ZrCu2P2 (P-3m1) by DFT-r2SCAN => modulus of elasticity in shear 67.0 GPa, Young's modulus E 173 GPa, Poisson ratio (ν) 0.29, density 6.04 g/cm^3, hydrostatic bulk modulus 138 GPa, universal anisotropic index 0.55
Y6Ir2AuTe3 (C2/m) by r2SCAN+rVV10 => bare Drude plasma energy 2.89 eV, minimum principal-axis bare plasma energy ħω_p,min 2.77 eV, lowest plasmon energy 14.24 eV, solar absorptivity of the opaque material 57 %, visible light transmittance of a 10 nm film 53 %, spectral width of the indefinite-permittivity range 0.00 eV
Sr2YPd9 (R-3m) by DFT-r2SCAN => ħω_p 2.92 eV, v_F,rms 3.36 ×10⁵ m/s, ρ_0λ product 21.7 ×10⁻¹⁶ Ω m², minimum plasma frequency 2.14 eV, max. plasma freq. 3.24 eV, ρ × λ (best axis) 18.7 ×10⁻¹⁶ Ω m²
Ba3YBi2O9 (P-3m1) by DFT-r2SCAN => calculated band gap 0.00 eV